Simulation summary

Ce2 Pa1 Rb3 Te6 (C2/m, #12) / r2SCAN+rVV10 / rubidium 4p occupation number per atom 6.0 / occupied Rb 4p band centre relative to EF -12.70 eV / cerium 5d occupation number per atom 1.7 / cerium 4f occupation number per atom 1.3 / occupied Ce 4f band centre relative to EF -0.90 eV / protactinium 6d occupation number per atom 2.3
Ca5 Mn8 O23 Sr3 (Pm, #6) / r2SCAN+U / manganese 3d occupation number per atom 4.8 / occupied Mn 3d band centre relative to EF -4.68 eV / oxygen 2p occupation number per atom 5.1 / occupied O 2p band centre relative to EF -3.33 eV
Ac1 Al2 Hg2 (P4/nmm, #129) / r2SCAN / actinium 6d occupation number per atom 2.5 / occupied Ac 6d band centre relative to EF -2.57 eV / actinium 5f occupation number per atom 0.5 / occupied Ac 5f band centre relative to EF -3.16 eV / mercury 5d occupation number per atom 9.8 / occupied Hg 5d band centre relative to EF -8.17 eV
K2 Te2 Tl1 (Ibam, #72) / r2SCAN+rVV10 / potassium 3p occupation number per atom 6.0 / occupied K 3p band centre relative to EF -14.61 eV / thallium 6s occupation number per atom 1.6 / occupied Tl 6s band centre relative to EF -5.68 eV / thallium 6p occupation number per atom 1.6 / tellurium 5s occupation number per atom 1.8